DFT results

We ran DFT-PBEsol on polar orthorhombic (Pca21) ZrO2 with Ba on 3.12% of the cation sites and compensating vacancies on 1.56% of the O sites ((111) film at +2% biaxial strain, one quasi-random Zr31BaO63 cell, single domain, axis 1 the long one and 3 along the polarization as counted from fluorite) (remark: not checked against measurements) and found that its 33 component of the piezoelectric stress tensor e is -1.43 C/m², its 31 component of the piezoelectric stress tensor e is -2.26 C/m², its 32 component of the piezoelectric stress tensor e is -2.08 C/m², its 15 component of the piezoelectric stress tensor e is -0.46 C/m² and its 24 component of the piezoelectric stress tensor e is 0.66 C/m². We ran DFT-PBEsol on wurtzite AlN with In on 8.33% of the cation sites ((0001) film at -3% biaxial strain, one quasi-random Al44In4N48 cell, single domain) (remark: not checked against measurements) and found that its 33 component of the piezoelectric stress tensor e is 1.01 C/m², its 31 component of the piezoelectric stress tensor e is -0.79 C/m², its 15 component of the piezoelectric stress tensor e is -0.57 C/m² and its thin-film piezoelectric stress constant e31,f (clamped) is -1.06 C/m². When Y-doped ferroelectric orthorhombic ZrO2 (Pca2_1, 12.5% of cation sites) with charge-compensating vacancies on 3.12% of the O sites and the dopants successively filling adjacent cation planes perpendicular to the a axis (cell and ions relaxed to zero stress, Zr28Y4O62 cell, single-domain state, 1 along the long axis, 3 along P measured from the fluorite phase) is calculated with DFT-PBEsol (remark: not checked against measurements; the polar phase is strongly distorted), the 33 component of the piezoelectric stress tensor e is -0.69 C/m², the 31 component of the piezoelectric stress tensor e is -0.36 C/m², the 32 component of the piezoelectric stress tensor e is -0.93 C/m², the 15 component of the piezoelectric stress tensor e is 0.06 C/m² and the 24 component of the piezoelectric stress tensor e is 1.07 C/m². We ran r2SCAN+rVV10 on the polar Pca2₁ phase of ZrO2 with 12.5 cat.% La and compensating vacancies on 3.12% of O sites, the La filling adjacent cation planes perpendicular to b in turn (cell and ions relaxed to zero stress, Zr28La4O62 cell, single-domain state, 1 along the long axis, 3 along P measured from the fluorite phase) (remark: not checked against measurements; linear only in small strains; functionals disagree widely) and found that its 33 component of the piezoelectric stress tensor e is -1.43 C/m². When polar Pca2₁ HfO2 containing La on 6.25% of cation sites together with compensating O-site vacancies on 1.56% of O sites ((001) layer strained biaxially by +1%, random alloy modelled by a single Hf30La2O63 SQS, no domain walls, long axis as 1 and polarization direction as 3, fluorite taken as the nonpolar reference) is calculated with DFT-r2SCAN (remark: not checked against measurements), the 33 component of the piezoelectric stress tensor e is -1.71 C/m², the 31 component of the piezoelectric stress tensor e is -2.68 C/m², the 32 component of the piezoelectric stress tensor e is -1.75 C/m², the 15 component of the piezoelectric stress tensor e is -0.63 C/m² and the 24 component of the piezoelectric stress tensor e is 0.42 C/m². We ran DFT-HSE06 on Sc,F-codoped polar orthorhombic HfO2 (Pca2₁) with Sc on 3.12% of cation sites and F on 1.56% of anion sites (cell and ions relaxed to zero stress, single Hf31ScO63F SQS cell, single-domain state, 1 along the long axis, 3 along P measured from the fluorite phase) (remark: not checked against measurements) and found that its 33 component of the piezoelectric stress tensor e is -1.25 C/m², its 31 component of the piezoelectric stress tensor e is -1.83 C/m², its 32 component of the piezoelectric stress tensor e is -1.39 C/m², its 15 component of the piezoelectric stress tensor e is -0.31 C/m² and its 24 component of the piezoelectric stress tensor e is 0.51 C/m². When Zn-W co-doped wurtzite AlN with 12.5% Zn and 4.17% W on the cation sites (cell and ions relaxed to zero stress, one Al40Zn6W2N48 SQS cell, single ferroelectric domain) is calculated with r2SCAN+rVV10 (remark: not checked against measurements), the 33 component of the piezoelectric stress tensor e is 1.57 C/m², the 31 component of the piezoelectric stress tensor e is -0.56 C/m², the 15 component of the piezoelectric stress tensor e is -0.29 C/m² and the thin-film piezoelectric stress constant e31,f (clamped) is -1.09 C/m². When wurtzite-structure ZnO with 8.33% of its cation sites occupied by Ca (film orientation (0001), -1% biaxial strain, single quasi-random Zn44Ca4O48 supercell, mono-domain) is calculated with DFT (LDA) (remark: not checked against measurements), the 33 component of the piezoelectric stress tensor e is 1.30 C/m², the 31 component of the piezoelectric stress tensor e is -0.73 C/m², the 15 component of the piezoelectric stress tensor e is -0.54 C/m² and the thin-film piezoelectric stress constant e31,f (clamped) is -1.46 C/m². When Li-Si co-doped wurtzite GaN with 12.5% Li and 25% Si on the cation sites (cell and ions relaxed to zero stress, one Ga30Si12Li6N48 SQS cell, single ferroelectric domain) is calculated with DFT-r2SCAN (remark: not checked against measurements), the 33 component of the piezoelectric stress tensor e is 0.71 C/m², the 31 component of the piezoelectric stress tensor e is -0.34 C/m², the 15 component of the piezoelectric stress tensor e is -0.23 C/m² and the thin-film piezoelectric stress constant e31,f (clamped) is -0.50 C/m². When wurtzite AlN with Sr on 25% of the cation sites and Hf on 25% of the cation sites (stress-free, one quasi-random Al24Sr12Hf12N48 cell, single domain) is calculated with DFT (LDA) (remark: not checked against measurements), the 33 component of the piezoelectric stress tensor e is 1.82 C/m², the 31 component of the piezoelectric stress tensor e is -0.46 C/m², the 15 component of the piezoelectric stress tensor e is -0.36 C/m² and the thin-film piezoelectric stress constant e31,f (clamped) is -1.85 C/m². When Sr-Ge co-doped wurtzite AlN with 4.17% Sr and 4.17% Ge on the cation sites (cell and ions relaxed to zero stress, one Al44Sr2Ge2N48 SQS cell, single ferroelectric domain) is calculated with DFT-PBEsol (remark: not checked against measurements), the 33 component of the piezoelectric stress tensor e is 1.55 C/m², the 31 component of the piezoelectric stress tensor e is -0.55 C/m², the 15 component of the piezoelectric stress tensor e is -0.39 C/m² and the thin-film piezoelectric stress constant e31,f (clamped) is -1.04 C/m². When polar o-HfO2 with 6.25% of the cations replaced by Ce ((111) layer strained biaxially by +1%, random alloy modelled by a single Hf30Ce2O64 SQS, no domain walls, long axis as 1 and polarization direction as 3, fluorite taken as the nonpolar reference) is calculated with DFT (LDA) (remark: not checked against measurements), the 33 component of the piezoelectric stress tensor e is -1.41 C/m², the 31 component of the piezoelectric stress tensor e is -1.43 C/m², the 32 component of the piezoelectric stress tensor e is -1.36 C/m², the 15 component of the piezoelectric stress tensor e is -0.17 C/m² and the 24 component of the piezoelectric stress tensor e is 0.72 C/m².